Computed values

With r2SCAN, we obtain for Na₂Cd₃F₈ (R3̄m, rhombohedral) a strain at the best match to 4H-SiC(0001) that keeps its symmetry of 7.8 %, a smallest cell that fits 4H-SiC(0001) within 2% of 156 Å², a strain at the best simple match to 4H-SiC(0001) that keeps its symmetry of 7.8 % and a strain at the best simple match to 4H-SiC(0001) of 7.8 %.
With r2SCAN, we obtain for NaCl-type ZrAs a strain at the best match to 4H-SiC(0001) that keeps its symmetry of 7.9 %, a smallest cell that fits 4H-SiC(0001) within 2% of 156 Å², a strain at the best simple match to 4H-SiC(0001) that keeps its symmetry of 20.3 % and a strain at the best simple match to 4H-SiC(0001) of 12.8 %.
With r2SCAN, we obtain for Mg₃MoO₆ (R3, rhombohedral) a strain at the best match to 4H-SiC(0001) that keeps its symmetry of 4.0 %, a smallest cell that fits 4H-SiC(0001) within 2% of 156 Å², a strain at the best simple match to 4H-SiC(0001) that keeps its symmetry of 4.0 % and a strain at the best simple match to 4H-SiC(0001) of 4.0 %.
With r2SCAN, we obtain for In2Ge2O7 (Fd-3m) a strain at the best match to 4H-SiC(0001) that keeps its symmetry of 10.6 %, a strain at the best simple match to 4H-SiC(0001) that keeps its symmetry of 10.6 % and a strain at the best simple match to 4H-SiC(0001) of 10.6 %.
Calculations on pyrochlore Y₂Hf₂O₇ with r2SCAN yield a strain at the best match to 4H-SiC(0001) that keeps its symmetry of 16.8 %, a smallest cell that fits 4H-SiC(0001) within 2% of 164 Å², a strain at the best simple match to 4H-SiC(0001) that keeps its symmetry of 16.8 % and a strain at the best simple match to 4H-SiC(0001) of 16.8 %.
Calculations on Ba₃(AsO₄)₂ (R3̄m, rhombohedral) with r2SCAN yield a strain at the best match to 4H-SiC(0001) that keeps its symmetry of 6.4 %, a smallest cell that fits 4H-SiC(0001) within 2% of 205 Å², a strain at the best simple match to 4H-SiC(0001) that keeps its symmetry of 6.4 % and a strain at the best simple match to 4H-SiC(0001) of 6.4 %.
With r2SCAN, we obtain for gurimite (Ba₃V₂O₈) a strain at the best match to 4H-SiC(0001) that keeps its symmetry of 6.3 %, a smallest cell that fits 4H-SiC(0001) within 2% of 205 Å², a strain at the best simple match to 4H-SiC(0001) that keeps its symmetry of 6.3 % and a strain at the best simple match to 4H-SiC(0001) of 6.3 %.
With r2SCAN, we obtain for AlSiP (R3m, rhombohedral) a strain at the best match to 4H-SiC(0001) that keeps its symmetry of 7.8 %, a smallest cell that fits 4H-SiC(0001) within 2% of 156 Å², a strain at the best simple match to 4H-SiC(0001) that keeps its symmetry of 20.2 % and a strain at the best simple match to 4H-SiC(0001) of 20.2 %.
With r2SCAN, we obtain for rock-salt TiC (Fm-3m) a strain at the best match to 4H-SiC(0001) that keeps its symmetry of 0.6 %, a smallest cell that fits 4H-SiC(0001) within 2% of 8 Å², a strain at the best simple match to 4H-SiC(0001) that keeps its symmetry of 0.6 % and a strain at the best simple match to 4H-SiC(0001) of 0.6 %.